r²SCANh, of the electrons alone, at long wavelengths gives orthorhombic AlBi₃O₆ (space group #36) a birefringence Δn of 0.077 and a refractive index n of 2.239.
r²SCANh, of the electrons alone, at long wavelengths gives K2W2O7 (space group P21/c) a birefringence Δn of 0.232 and a refractive index n of 1.904.
r²SCANh, of the electrons alone, at long wavelengths gives scheelite-type CaMoO₄ (space group #88) a birefringence Δn of 0.001 and a refractive index n of 1.900. Measurements on it find a size of the birefringence of 0.011 (powellite, at 589 nm) and a refractive index of 1.97 (powellite, at 589 nm, single listed index).
r²SCAN, of the electrons alone, at long wavelengths predicts that 4H-GaSe has a birefringence Δn of 0.352 and a refractive index n of 2.600. In experiments on GaSe (phase not stated), the size of the birefringence is 0.373 (single crystal, negative (ne < no)) and the refractive index is 3 (at 514 nm).
r²SCANh, of the electrons alone, at long wavelengths gives antiperovskite BiCa₃N a birefringence Δn of 0.000 and a refractive index n of 2.974.
HSE06, on the structure from r²SCAN+U, of the electrons alone, at long wavelengths predicts that beta-VO(SO4) (space group Pnma) has a birefringence Δn of 0.177 and a refractive index n of 1.801. Measurements on VO(SO4) (phase not stated) find a refractive index of 1.731 (at 589 nm, least principal value).
HSEsol, of the electrons alone, at long wavelengths predicts that monoclinic Ag₂Al₂SeTe₃ (space group #5) has a birefringence Δn of 0.038 and a refractive index n of 2.647.
r²SCANh, of the electrons alone, at long wavelengths predicts that trigonal Dy₂O₂S (space group #164) has a birefringence Δn of 0.006 and a refractive index n of 2.145.
r²SCAN, of the electrons alone, at long wavelengths gives Bi24Ta2O41 (space group P222) a birefringence Δn of 0.049 and a refractive index n of 2.351.
r²SCAN, of the electrons alone, at long wavelengths predicts that Sc2TiO5 (space group Cmc21) has a birefringence Δn of 0.037 and a refractive index n of 2.097.
HSE06, of the electrons alone, at long wavelengths gives monoclinic Mo₅O₈Sr (space group #14) a birefringence Δn of 0.898 and a refractive index n of 3.193.
r²SCANh, of the electrons alone, at long wavelengths predicts that tetragonal Ga₂GeSe (space group #122) has a birefringence Δn of 0.079 and a refractive index n of 3.350.
r²SCAN, of the electrons alone, at long wavelengths gives tetragonal Ga₄GeSb₂Se (space group #121) a birefringence Δn of 0.049 and a refractive index n of 3.847.
PBEsol+U, of the electrons alone, at long wavelengths predicts that monoclinic Nb₂O₆Sc (space group #14) has a birefringence Δn of 0.232 and a refractive index n of 2.622.
HSEsol, of the electrons alone, at long wavelengths predicts that chalcopyrite CdP₂Sn (space group #122) has a birefringence Δn of 0.036 and a refractive index n of 3.133. Experimentally, it has a refractive index of 3.1 (chalcopyrite, at 1600 nm).
r²SCANh, of the electrons alone, at long wavelengths predicts that trigonal Ba₈Nb₄O₂₄Ti₃ (space group #164) has a birefringence Δn of 0.098 and a refractive index n of 2.201.
r²SCAN, of the electrons alone, at long wavelengths predicts that monoclinic As₂CdHg₄I₄ (space group #4) has a birefringence Δn of 0.065 and a refractive index n of 2.657.
r²SCAN, of the electrons alone, at long wavelengths gives monoclinic CdCu₂Se₃SiTe (space group #8) a birefringence Δn of 0.090 and a refractive index n of 3.019.
r²SCAN0, of the electrons alone, at long wavelengths predicts that Y7ScO12 (space group C2/c) has a birefringence Δn of 0.002 and a refractive index n of 1.861.
r²SCAN+U, of the electrons alone, at long wavelengths gives Zn4V2O9 (space group P21) a birefringence Δn of 0.048 and a refractive index n of 2.065.
r²SCANh, of the electrons alone, at long wavelengths predicts that hexagonal Ga₂S₃ has a birefringence Δn of 0.029 and a refractive index n of 2.287. Experiment gives Ga2S3 (β, monoclinic, Cc) a size of the birefringence of 0.0239 (single crystal).
r²SCANh, of the electrons alone, at long wavelengths gives orthorhombic O₃Sr (space group #41) a birefringence Δn of 0.071 and a refractive index n of 1.654.
r²SCANh, of the electrons alone, at long wavelengths predicts that monoclinic NbRbS₅ (space group #14) has a birefringence Δn of 0.619 and a refractive index n of 2.267.
r²SCAN, of the electrons alone, at long wavelengths predicts that rhombohedral SbSiTe₃ (space group #148) has a birefringence Δn of 1.075 and a refractive index n of 3.956.